LuOSi in R-3m, rhombohedral was studied in mBJ, where its calculated smallest direct gap equals 1.875 eV.

monoclinic Y2O3 in C2/m (at 10 GPa) was studied in HSE06, where its calculated smallest direct gap equals 5.971 eV and its median energy of the optical transitions equals 11.04 eV. When Y2O3 (Ia-3) at ambient pressure is measured, the band gap is 5.6 eV (approximate).

Within HSE06, SrPdBr6 in R-3 (-1% uniaxial strain along [1-100]) is found to have a calculated smallest direct gap of 1.927 eV.

Within rVV10, Se2Te4W3 in P-6m2, hexagonal (keeping the V3Se2Te4 lattice) is found to have a calculated smallest direct gap of 0.239 eV.

Sc5CuSe6S2 in R3m (-0.5% biaxial strain in the (0001) plane) was studied in HSE06, where its calculated smallest direct gap equals 1.971 eV, its energy relative to the unstrained cell equals 0.439 meV/atom and its mean in-plane stress, positive in tension equals -0.524 GPa.

Within r2SCAN+D3(BJ), MgSn2O3 in C2/m (-3% biaxial strain in the (001) plane) is found to have a calculated smallest direct gap of 2.050 eV.

Within mBJ, Cl6KNa2Y in R3, rhombohedral (+1.5% (0001) biaxial strain) is found to have a calculated smallest direct gap of 6.481 eV.

Within HSE06, Rb2HfClBr5 in I4mm is found to have a calculated smallest direct gap of 4.427 eV.